Relaxed structures from a DFT study of a neutral S atom on Ge's site in clean Ge(001)-2×1, strained by −3.0% in its plane

They can include metastable forms and reference structures, such as a clean host or a free molecule. Learned potentials proposed many of the starting structures, and made any amorphous part.

A slab (Ge111H16S, net moment 1 μB), relaxed in r2SCAN+rVV10 with the first 32 atoms held:
128
Lattice="10.975 0 0 0 10.975 0 0 0 32.5" pbc="T T F"
H 3.304 0.56 6
H 8.791 0.56 6
H 4.928 2.184 6
H 10.415 2.184 6
H 0.56 3.304 6
H 6.047 3.304 6
H 2.184 4.928 6
H 7.671 4.928 6
H 3.304 6.047 6
H 8.791 6.047 6
H 4.928 7.671 6
H 10.415 7.671 6
H 0.56 8.791 6
H 6.047 8.791 6
H 2.184 10.415 6
H 7.671 10.415 6
Ge 4.116 1.372 7.026
Ge 9.603 1.372 7.026
Ge 1.372 4.116 7.026
Ge 6.859 4.116 7.026
Ge 4.116 6.859 7.026
Ge 9.603 6.859 7.026
Ge 1.372 9.603 7.026
Ge 6.859 9.603 7.026
Ge 0 0 8.47
Ge 5.487 0 8.47
Ge 2.744 2.744 8.47
Ge 8.231 2.744 8.47
Ge 0 5.487 8.47
Ge 5.487 5.487 8.47
Ge 2.744 8.231 8.47
Ge 8.231 8.231 8.47
Ge 1.374 1.371 9.904
Ge 6.859 1.372 9.91
Ge 4.115 4.116 9.911
Ge 9.606 4.113 9.905
Ge 1.37 6.86 9.91
Ge 6.858 6.86 9.904
Ge 4.115 9.605 9.904
Ge 9.603 9.602 9.91
Ge 0.007 2.743 11.344
Ge 8.233 5.487 11.34
Ge 5.486 8.234 11.342
Ge 2.742 10.974 11.347
Ge 5.484 2.741 11.355
Ge 2.739 5.487 11.355
Ge 10.974 8.231 11.358
Ge 8.23 10.972 11.353
Ge 4.109 1.367 12.798
Ge 9.615 1.369 12.786
Ge 1.373 4.108 12.801
Ge 6.863 4.12 12.785
Ge 4.109 6.874 12.787
Ge 9.596 6.851 12.794
Ge 1.375 9.606 12.797
Ge 6.853 9.598 12.794
Ge 0.006 0.003 14.242
Ge 8.243 2.748 14.219
Ge 5.488 5.5 14.216
Ge 10.968 5.483 14.24
Ge 2.748 8.242 14.248
Ge 8.225 8.221 14.239
Ge 5.472 10.964 14.242
Ge 2.742 2.73 14.255
Ge 6.889 1.356 15.649
Ge 1.368 1.366 15.713
Ge 4.116 4.145 15.665
Ge 9.613 4.087 15.697
Ge 1.367 6.857 15.67
Ge 6.821 6.873 15.694
Ge 4.112 9.606 15.718
Ge 9.603 9.595 15.666
Ge 5.467 2.703 17.054
Ge 2.729 5.482 17.114
Ge 8.252 5.517 17.097
Ge 10.955 8.212 17.105
Ge 8.223 10.954 17.106
Ge 2.746 0.008 17.171
Ge 0 2.736 17.173
Ge 5.475 8.232 17.179
S 6.834 4.084 18.522
Ge 4.138 1.41 18.614
Ge 9.555 1.353 18.57
Ge 1.387 4.128 18.591
Ge 4.086 6.822 18.586
Ge 9.598 6.872 18.616
Ge 1.341 9.573 18.592
Ge 6.873 9.617 18.593
Ge 5.493 0.007 20.033
Ge 0.018 5.502 20.028
Ge 10.929 10.955 20.033
Ge 8.189 2.655 20.094
Ge 2.768 2.788 20.056
Ge 5.436 5.499 20.101
Ge 2.689 8.17 20.059
Ge 8.257 8.28 20.059
Ge 1.353 1.375 21.394
Ge 9.562 4.144 21.396
Ge 6.867 6.88 21.433
Ge 4.083 9.597 21.401
Ge 6.788 1.336 21.605
Ge 4.115 4.106 21.604
Ge 1.335 6.833 21.586
Ge 9.611 9.62 21.584
Ge 2.717 0.001 22.822
Ge 10.93 2.734 22.805
Ge 5.442 8.236 22.846
Ge 8.204 5.489 22.861
Ge 5.462 2.731 23.103
Ge 2.726 5.483 23.067
Ge 10.956 8.225 23.068
Ge 8.214 10.957 23.066
Ge 3.954 1.36 24.438
Ge 9.545 1.508 24.425
Ge 1.395 3.948 24.421
Ge 9.446 6.894 24.449
Ge 4.053 6.996 24.447
Ge 1.513 9.545 24.429
Ge 6.982 4.076 24.455
Ge 6.889 9.439 24.451
Ge 0.676 0.674 25.237
Ge 10.28 4.787 25.258
Ge 6.146 6.167 25.307
Ge 4.817 10.275 25.342
Ge 2.342 2.342 26.078
Ge 8.602 3.113 26.094
Ge 7.841 7.841 26.114
Ge 3.092 8.592 26.113

A slab (Ge111H16S), relaxed in r2SCAN+rVV10 with the first 32 atoms held:
128
Lattice="10.975 0 0 0 10.975 0 0 0 32.5" pbc="T T F"
H 3.304 0.56 6
H 8.791 0.56 6
H 4.928 2.184 6
H 10.415 2.184 6
H 0.56 3.304 6
H 6.047 3.304 6
H 2.184 4.928 6
H 7.671 4.928 6
H 3.304 6.047 6
H 8.791 6.047 6
H 4.928 7.671 6
H 10.415 7.671 6
H 0.56 8.791 6
H 6.047 8.791 6
H 2.184 10.415 6
H 7.671 10.415 6
Ge 4.116 1.372 7.026
Ge 9.603 1.372 7.026
Ge 1.372 4.116 7.026
Ge 6.859 4.116 7.026
Ge 4.116 6.859 7.026
Ge 9.603 6.859 7.026
Ge 1.372 9.603 7.026
Ge 6.859 9.603 7.026
Ge 0 0 8.47
Ge 5.487 0 8.47
Ge 2.744 2.744 8.47
Ge 8.231 2.744 8.47
Ge 0 5.487 8.47
Ge 5.487 5.487 8.47
Ge 2.744 8.231 8.47
Ge 8.231 8.231 8.47
Ge 1.372 1.372 9.91
Ge 6.869 1.363 9.911
Ge 4.114 4.114 9.9
Ge 9.602 4.115 9.911
Ge 1.363 6.869 9.911
Ge 6.862 6.861 9.898
Ge 4.115 9.602 9.911
Ge 9.605 9.605 9.919
Ge 5.465 2.721 11.337
Ge 2.721 5.465 11.337
Ge 8.239 5.512 11.347
Ge 5.512 8.239 11.347
Ge 8.238 0.003 11.373
Ge 10.972 2.744 11.352
Ge 0.003 8.238 11.373
Ge 2.744 10.972 11.352
Ge 6.878 4.079 12.731
Ge 4.079 6.878 12.731
Ge 4.116 1.358 12.805
Ge 9.603 1.395 12.812
Ge 1.358 4.116 12.805
Ge 9.603 6.863 12.819
Ge 1.396 9.603 12.812
Ge 6.864 9.603 12.819
Ge 2.764 2.764 14.23
S 5.5 5.5 14.161
Ge 0.033 0.033 14.264
Ge 5.491 0 14.26
Ge 8.234 2.783 14.275
Ge 0.001 5.491 14.26
Ge 2.783 8.234 14.275
Ge 8.228 8.228 14.268
Ge 1.409 1.409 15.734
Ge 6.874 1.378 15.683
Ge 4.114 4.114 15.703
Ge 9.617 4.139 15.739
Ge 1.377 6.875 15.683
Ge 4.14 9.617 15.739
Ge 9.618 9.619 15.684
Ge 6.922 6.922 15.832
Ge 8.262 0.025 17.124
Ge 5.54 2.78 17.119
Ge 2.781 5.541 17.119
Ge 0.024 8.263 17.124
Ge 2.776 0.032 17.187
Ge 0.032 2.775 17.187
Ge 8.283 5.513 17.225
Ge 5.513 8.283 17.225
Ge 4.172 1.432 18.6
Ge 9.615 1.377 18.601
Ge 6.87 4.127 18.622
Ge 1.432 4.172 18.598
Ge 4.128 6.87 18.622
Ge 9.68 6.914 18.626
Ge 1.377 9.615 18.601
Ge 6.915 9.68 18.626
Ge 2.8 2.801 20.042
Ge 8.253 2.755 20.049
Ge 2.755 8.254 20.049
Ge 8.287 8.287 20.047
Ge 5.58 0.11 20.076
Ge 5.469 5.469 20.07
Ge 0.11 5.579 20.076
Ge 10.959 10.959 20.058
Ge 1.395 1.397 21.4
Ge 9.658 4.165 21.401
Ge 6.883 6.885 21.406
Ge 4.164 9.659 21.401
Ge 6.925 1.445 21.612
Ge 4.125 4.125 21.601
Ge 1.445 6.925 21.612
Ge 9.616 9.616 21.596
Ge 2.781 0.042 22.829
Ge 0.039 2.782 22.83
Ge 8.274 5.529 22.829
Ge 5.525 8.274 22.829
Ge 8.274 0.04 23.078
Ge 5.53 2.791 23.087
Ge 2.791 5.529 23.087
Ge 0.041 8.273 23.077
Ge 4.196 1.263 24.44
Ge 9.797 1.366 24.446
Ge 1.264 4.194 24.44
Ge 9.684 6.752 24.439
Ge 6.753 9.681 24.438
Ge 1.37 9.795 24.444
Ge 6.861 4.312 24.451
Ge 4.314 6.856 24.453
Ge 2.092 2.09 25.26
Ge 8.968 3.476 25.251
Ge 7.587 7.584 25.268
Ge 3.478 8.963 25.252
Ge 0.426 0.422 26.115
Ge 10.635 5.146 26.101
Ge 5.923 5.918 26.121
Ge 5.147 10.631 26.101

A slab (Ge111H16S), relaxed in r2SCAN+rVV10 with the first 32 atoms held:
128
Lattice="10.975 0 0 0 10.975 0 0 0 32.5" pbc="T T F"
H 3.304 0.56 6
H 8.791 0.56 6
H 4.928 2.184 6
H 10.415 2.184 6
H 0.56 3.304 6
H 6.047 3.304 6
H 2.184 4.928 6
H 7.671 4.928 6
H 3.304 6.047 6
H 8.791 6.047 6
H 4.928 7.671 6
H 10.415 7.671 6
H 0.56 8.791 6
H 6.047 8.791 6
H 2.184 10.415 6
H 7.671 10.415 6
Ge 4.116 1.372 7.026
Ge 9.603 1.372 7.026
Ge 1.372 4.116 7.026
Ge 6.859 4.116 7.026
Ge 4.116 6.859 7.026
Ge 9.603 6.859 7.026
Ge 1.372 9.603 7.026
Ge 6.859 9.603 7.026
Ge 0 0 8.47
Ge 5.487 0 8.47
Ge 2.744 2.744 8.47
Ge 8.231 2.744 8.47
Ge 0 5.487 8.47
Ge 5.487 5.487 8.47
Ge 2.744 8.231 8.47
Ge 8.231 8.231 8.47
Ge 1.372 1.372 9.91
Ge 6.864 1.369 9.913
Ge 4.114 4.114 9.903
Ge 9.605 4.112 9.909
Ge 1.369 6.864 9.913
Ge 6.861 6.861 9.897
Ge 4.112 9.605 9.909
Ge 9.604 9.604 9.917
Ge 5.466 2.729 11.348
Ge 2.729 5.466 11.348
Ge 8.241 5.509 11.341
Ge 5.509 8.241 11.341
Ge 8.234 0.004 11.367
Ge 10.972 2.741 11.354
Ge 0.004 8.234 11.367
Ge 2.741 10.972 11.354
Ge 6.887 4.088 12.74
Ge 4.088 6.887 12.739
Ge 4.11 1.36 12.808
Ge 9.598 1.39 12.81
Ge 1.36 4.11 12.809
Ge 9.605 6.857 12.81
Ge 1.39 9.598 12.81
Ge 6.857 9.604 12.81
Ge 2.747 2.746 14.246
S 5.485 5.485 14.2
Ge 0.007 0.007 14.259
Ge 8.231 2.773 14.276
Ge 10.971 5.484 14.256
Ge 2.774 8.23 14.276
Ge 8.214 8.213 14.25
Ge 5.484 10.971 14.255
Ge 1.38 1.38 15.731
Ge 6.862 1.369 15.683
Ge 4.086 4.085 15.738
Ge 9.615 4.128 15.735
Ge 1.37 6.862 15.683
Ge 4.128 9.615 15.735
Ge 9.595 9.595 15.686
Ge 6.898 6.898 15.799
Ge 8.237 0.002 17.122
Ge 5.512 2.743 17.133
Ge 2.744 5.512 17.133
Ge 0.002 8.237 17.122
Ge 2.749 0.009 17.187
Ge 0.009 2.748 17.187
Ge 8.248 5.48 17.209
Ge 5.481 8.248 17.209
Ge 4.139 1.403 18.607
Ge 9.582 1.357 18.601
Ge 1.404 4.138 18.607
Ge 6.849 4.092 18.622
Ge 4.093 6.848 18.622
Ge 9.637 6.896 18.614
Ge 1.358 9.582 18.602
Ge 6.896 9.636 18.614
Ge 10.958 10.958 20.04
Ge 5.513 0.031 20.053
Ge 8.194 2.694 20.069
Ge 2.8 2.799 20.063
Ge 0.032 5.513 20.053
Ge 5.47 5.469 20.052
Ge 2.695 8.193 20.069
Ge 8.286 8.285 20.065
Ge 1.385 1.386 21.401
Ge 9.602 4.111 21.41
Ge 6.874 6.874 21.408
Ge 4.111 9.602 21.41
Ge 6.842 1.356 21.602
Ge 4.142 4.141 21.6
Ge 1.357 6.841 21.602
Ge 9.632 9.632 21.595
Ge 2.742 0.004 22.831
Ge 0.004 2.743 22.831
Ge 8.229 5.486 22.831
Ge 5.487 8.23 22.832
Ge 8.234 0.002 23.076
Ge 5.492 2.746 23.081
Ge 2.747 5.491 23.081
Ge 0.003 8.233 23.076
Ge 3.965 1.416 24.442
Ge 9.568 1.52 24.443
Ge 1.419 3.963 24.443
Ge 7.009 4.082 24.448
Ge 9.455 6.901 24.439
Ge 4.083 7.008 24.448
Ge 6.904 9.453 24.44
Ge 1.521 9.566 24.443
Ge 10.285 4.795 25.249
Ge 0.694 0.693 25.265
Ge 6.185 6.184 25.27
Ge 4.799 10.284 25.251
Ge 2.364 2.361 26.115
Ge 8.618 3.128 26.105
Ge 7.856 7.854 26.111
Ge 3.13 8.618 26.104
